Computed values

bare Cu(111) surface, reaction Ru(chd)(CO)3 → Ru(chd)(CO)2* + CO* (Ru(chd)(CO)3 = tricarbonyl(1,3-cyclohexadiene)ruthenium) at a full inhibitor layer of acetylacetone (enol) (bound by Hacac → C5H7O2* + ½ H2; 2.7 per nm²), supercell area of 1.48 nm² by rev-vdW-DF2//r2SCAN+rVV10 (remark: not checked against measurements; an unconfirmed saddle; the inhibitors move aside, over an unknown barrier) → transition-state energy referenced to the reactants at infinite separation 0.88 eV, activation energy Ea referenced to the adsorbed state 1.03 eV, ETS(inhibited) − ETS(uninhibited), each at its best site 1.31 eV